DFT results

the reaction BHOC(CH3)(CHC(CH3)(O))* → BOC(CH3)(CHC(CH3)(O))* + H* on Rh(111) was studied in optB88-vdW//rev-vdW-DF2 (remark: not checked against measurements), where its reaction energy (each species adsorbed separately) equals -0.20 eV. The reaction H2 → H* + H* on amorphous MoO3, OH coverage 4.1 nm⁻² (native MoOx model) (1.46 nm² supercell) was studied in optB88-vdW//r2SCAN+rVV10 (remark: not checked against measurements; one patch of a glass that a learned potential made), where its reaction energy (from the separated reactants to the adsorbed products, with the surface annealed) equals 1.01 eV.